Calculated properties

compound	space group	system	method	remark	result
ordered Sn0.5Si0.5O2	Cmmm	-1.6% uniaxial deformation along [100]	GW (G0W0 from PBE)	-	calculated band gap Eg 4.31 eV
Mo2W2GeSi7	Pm	-	MACE-MPA-0 (machine-learned potential)	-	formation enthalpy -0.38 eV/atom
ZrSi2O6	C222	-	GGA-PBE	-	mean atomic volume 17.4 Å³/atom
brucite-type H2MnO2	-	-	rev-vdW-DF2	not the ground state	lowest Γ-point phonon frequency excluding acoustic modes (imaginary reported as negative) 219.8 cm^-1
HfTeF2	P4/mmm	-2% biaxial strain parallel to (001)	PET-MAD-S 1.6 (machine-learned potential)	without LO-TO splitting	highest-frequency Γ mode without LO–TO splitting 480 cm^-1
SnSi3	P-3m1	-	SCAN	-	mean atomic volume 23.4 Å³/atom
ReWS4	P-3m1	-	optB88-vdW	doubtful	N(E) within ~0.4 eV of EF 0.442 states/eV per atom
sulvanite-type TaCu3Se4	P-43m	-	r2SCAN+D3(BJ)	-	electron effective mass m* 1.04 m_0